DFT results

formula; case; theory; remark; infrared intensity (per cell, field normal to the surface) [km/mol]
amorphous SiO₂ surface with 4.1 OH groups per nm²; "band of the O-H stretch of hydrogen-bonded OH bonded to Si (the higher in wavenumber of 2 such; one mode per cell) at the reacting site before the step O-H* + SiMe3(OEt) → O-SiMe2(OEt)* + CH4, 1.5 nm² cell"; rev-vdW-DF2; "not checked against measurements; one small patch, and a learned potential made the glass"; 11